| Crystal | Space group | System | Functional | Remark | Result |
|---|---|---|---|---|---|
| PdNi4Cu4In3 | P3m1 | - | DFT-HSE06 | - | formation enthalpy -0.07 eV atom⁻¹ |
| Nb4Au3 | P6/mmm | - | DFT-HSE06 | - | average DOS within approximately ±0.2 eV of the Fermi level 0.837 states/eV per atom; G_VRH 65.40 GPa; Hill Young's modulus EH 176.1 GPa; elastic stiffness coefficient c11 275.9 GPa; elastic stiffness coefficient c12 188.9 GPa; elastic stiffness coefficient c13 116.5 GPa |
| W6Cu7 | R-3m | +3% uniaxial strain along [1-100] | DFT-PBEsol | - | average DOS within approximately ±0.4 eV of the Fermi level 0.693 states/eV per atom; E(ε) − E(0) 6.965 meV/atom; longitudinal stress in uniaxial tension (+) or compression (−) 6.357 GPa |
| TiSn3SSe7 | P3m1 | (0001)-plane biaxial strain: +0.75% | rVV10 | - | E(ε) − E(0) 0.981 meV/atom; mean in-plane normal stress in the tension-positive convention 0.797 GPa |
| Ti6InGaN2 | P4/mmm | - | PET-OMAD-S (machine-learned potential) | without LO-TO splitting | highest phonon wavenumber at q = 0 (without LO–TO splitting) 647 cm⁻¹ |
| HfGaIr2 | Fm-3m | on the lattice of HfMnIr2 | DFT-HSE06 | - | average DOS within approximately ±0.2 eV of the Fermi level 0.819 states/eV per atom; mean Fermi speed 3.444 10⁵ m/s; elastic stiffness coefficient c11 -94.61 GPa; elastic stiffness coefficient c12 375.8 GPa; elastic stiffness coefficient c44 70.49 GPa |
| WNi5Al4 | P4/mmm | (001)-plane biaxial strain: -3% | DFT-HSE06 | - | average DOS within approximately ±0.2 eV of the Fermi level 0.378 states/eV per atom; mean in-plane normal stress in the tension-positive convention -5.010 GPa |
| Cu2MnTiS4 | Fmm2 | in the unit cell of Cu2MnZrS4 | DFT-PBEsol | - | computed band gap 0.65 eV |
| CaMn2O5 | Pmmn | - | PBEsol+DMFT | not the ground state | maximum long-time d-shell magnetic moment in the paramagnetic phase 2.880 μ_B; largest instantaneous d-shell magnetic moment 3.094 μ_B |
| PbCd2Se3 | P3m1 | - | DFT-HSE06 | - | cell parameter a 4.384 Å; c-axis length 23.25 Å; ρ_calc 5.742 g/cc; ⟨dNN⟩ 2.707 Å |
| rhombohedral Al4C3 | R-3m | +2.25% shear deformation between [0001] and [11-20] | SevenNet-l3i5+D3(BJ) (machine-learned potential) | - | E(ε) − E(0) 1.829 meV/atom; shearing stress 2.285 GPa |
| PdAuIn3 | P2/m | - | N12 | doubtful: it includes the strain energy of another functional's geometry | formation enthalpy -0.28 eV atom⁻¹ |